N3≡Ga• dangling bond near the SiO2/GaN(1-100) interface, 0.7 Å into the GaN from interface 1, total charge 0, reaction: Ga• + H2 → Ga-H + H by r2SCAN+rVV10 (remark: one path at one site in one model; the end was held apart, and is no minimum; not checked against measurements) => reaction energy (final less initial state) 0.93 eV
silicon dangling bond backed by one germanium, one oxygen and one silicon atom near the interface of HfO2/SiO2 on Si0.5Ge0.5(001) strained to the silicon lattice, 0.7 Å into the Si0.5Ge0.5 from interface 1, the upper (001) face of Si0.5Ge0.5 against SiO2, total charge 0, reaction: Si• + H2O → Si-OH + H by HSE06 hybrid DFT (remark: one path at one site in one model; the molecule starts bonded to another atom; the released atom ends up bonded, not free; the products have a lower arrangement; not checked against measurements) => reaction energy (final less initial state) 1.21 eV
unsaturated bond on a Ge atom bonded to three other Ge atoms, close to the interface of Al2O3 on Ge(001), 0.6 Å into the Ge from interface 2, the lower (001) face of Ge against Al2O3, total charge +1, reaction: Ge-H + H on an anion → bare Ge + H2 by HISS (remark: one path at one site in one model; the end was held apart, and is no minimum; the path dips below its start; the reactants have a lower arrangement; not checked against measurements) => reaction energy (final less initial state) 2.34 eV
non-defect Zn-O bond near the interface of a-InGaZnO4 covered by a-HfO2, 0.4 Å into the amorphous HfO2 from interface 1, total charge 0, reaction: Zn-O + H2 → Zn-H + H-O by HSE06 hybrid DFT (remark: one path at one site in one model; the reactants have a lower arrangement; the products have a lower arrangement; not checked against measurements) => reaction energy (final less initial state) 0.33 eV
oxygen vacancy (V_O) in the vicinity of the Si4O5N2/Si(001) interface, 1.9 Å into the amorphous Si4O5N2 from interface 1, total charge 0, reaction: among the atoms of Si-Si + H2O, a step that breaks Si-Si and O-H and forms Si-H and Si-H by r2SCAN meta-GGA (remark: one path at one site in one model; not checked against measurements) => reaction energy (final less initial state) 0.14 eV
Si_2O≡Si dangling bond near the Si(001)/Al2O3 interface, 0.6 Å into the Si from interface 1, the upper (001) face of Si against Al2O3, total charge 0, reaction: Si• + H2O → Si-OH + H by HSE06 hybrid DFT (remark: one path at one site in one model; the released atom ends up bonded, not free; an end point may not be fully relaxed; the path dips below its start; not checked against measurements) => reaction energy (final less initial state) -0.46 eV
silicon dangling bond backed by one germanium, one oxygen and one silicon atom near the interface of HfO2/SiO2 on Si0.75Ge0.25(001) strained to the silicon lattice, 0.6 Å into the Si0.75Ge0.25 from interface 1, the upper (001) face of Si0.75Ge0.25 against SiO2, total charge 0, reaction: Si• + HCl → Si-Cl + H by r2SCAN+rVV10 (remark: one path at one site in one model; the molecule starts bonded to another atom; the released atom ends up bonded, not free; an end point may not be fully relaxed; the products have a lower arrangement; not checked against measurements) => reaction energy (final less initial state) 0.58 eV
Si(001)/SiO2 interface, model 2, Si dangling bond (backed by three Si, a centre of the Pb family) near the interface, 1.2 Å into the Si from interface 2, total charge 0, reaction: Si-H + HF → Si-F + H2 by HSE06 hybrid DFT (remark: one path at one site in one model; the products have a lower arrangement; not checked against measurements) => reaction energy (final less initial state) -0.23 eV